First-principles data

uncovered (110) face of molybdenum, O atom (in C14H20HfO; bonded to C and Hf) of reacted Hf(MeCp)2Me(OMe) (rearranged), θ = 0.65 nm⁻² by r2SCAN+rVV10 (remark: other products may be lower) => bond length O-C 1.39 Å, bond length O-Hf 1.92 Å, height above the adsorbate-free surface's top heavy atom 3.9 Å
uncovered (110) face of tantalum, O atom (in CO; bonded to C, and to 2 Ta of the surface) of the adsorbed product of the step W(CO)5* → W(CO)4* + CO* (earlier: W(CO)6 dissociates at its bond to CO), θ = 0.81 nm⁻² by r2SCAN+rVV10 (remark: the product may have lower forms) => bond length O-C 1.34 Å, shortest bond length O-Ta (to the surface) 2.18 Å, longest bond length O-Ta (to the surface) 2.21 Å, height above the adsorbate-free surface's top heavy atom 1.7 Å
amorphous Ta2O5 with 4.7 OH groups/nm², O atom (in C3H8AlO2; bonded to C and Al; accepting an H bond from O) of the adsorbed product of the step O-AlMe(OiPr)* + H2O → O-Al(OH)(OiPr)* + CH4 (earlier: AlMe2(OiPr) monomer binds at O-H and loses Me as CH4), θ = 0.79 nm⁻² by r2SCAN+rVV10 (remark: one small patch, and a learned potential made the glass; the surface is metastable, as it has a lower form; the product may have lower forms) => bond length O-C 1.43 Å, bond length O-Al 1.73 Å, hydrogen-bond length from H to its acceptor (accepted from O) 1.64 Å, height above the adsorbate-free surface's top heavy atom 1.2 Å
bare (0001)-oriented slab of hexagonal La2O3, O atom (bonded to C, and to La of the surface; accepting an H bond from O) of intact adsorbed acetylacetone (enol), θ = 0.83 nm⁻² by r2SCAN+rVV10 (remark: at best metastable, as a reacted form is lower) => bond length O-C 1.31 Å, bond length O-La (to the surface) 2.48 Å, hydrogen-bond length from H to its acceptor (accepted from O) 1.62 Å, height above the adsorbate-free surface's top heavy atom 1.7 Å
amorphous Al2O3 with 7.2 OH groups/nm², O atom (bonded to C and Si; accepting an H bond from N, accepting an H bond from O) of intact adsorbed (3-aminopropyl)triethoxysilane, θ = 0.45 nm⁻² by r2SCAN+rVV10 (remark: one small patch, and a learned potential made the glass; the surface is metastable, as it has a lower form) => bond length O-C 1.45 Å, bond length O-Si 1.66 Å, hydrogen-bond length from H to its acceptor (accepted from O) 1.94 Å, hydrogen-bond length from H to its acceptor (accepted from N) 2.07 Å, height above the adsorbate-free surface's top heavy atom 1.3 Å
uncovered (0001) face of cobalt, O atom (bonded to C, and to 3 Co of the surface) of intact adsorbed acetone, θ = 1.19 nm⁻² by r2SCAN+rVV10 => bond length O-C 1.37 Å, shortest bond length O-Co (to the surface) 2.02 Å, longest bond length O-Co (to the surface) 2.06 Å, height above the adsorbate-free surface's top heavy atom 1.5 Å
bare Ru(0001), O atom (bonded to C and Hf, and to Ru of the surface; one of 3 alike) of intact adsorbed Hf(OEt)4, coverage 0.63 per nm² by r2SCAN+rVV10 => bond length O-C 1.42 Å, bond length O-Hf 2.10 Å, bond length O-Ru (to the surface) 2.13 Å, height above the adsorbate-free surface's top heavy atom 2.2 Å
bare monoclinic HfO2(001), O atom (bonded to C and Si, and to Hf of the surface) of intact adsorbed Si(OEt)4, coverage 0.95 per nm² by r2SCAN+rVV10 (remark: the surface is metastable, as it has a lower form; partly dissociated, with a bond stretched by over 18%; at best metastable, as a reacted form is lower) => bond length O-C 1.45 Å, bond length O-Si 1.82 Å, bond length O-Hf (to the surface) 2.15 Å, height above the adsorbate-free surface's top heavy atom 1.2 Å
amorphous InGaZnO4 with 6.9 OH per nm², O atom (in C6H15O3Ti; bonded to C and Ti) of the adsorbed product of the step O-Ti(OiPr)3* + H2O → O-Ti(OH)(OiPr)2* + iPrOH (earlier: Ti(OiPr)4 binds at O-H and loses OiPr as iPrOH), coverage 0.86 per nm² by r2SCAN+rVV10 (remark: one small patch, and a learned potential made the glass; the surface is metastable, as it has a lower form; the product may have lower forms) => bond length O-C 1.42 Å, bond length O-Ti 1.81 Å, height above the adsorbate-free surface's top heavy atom 1.6 Å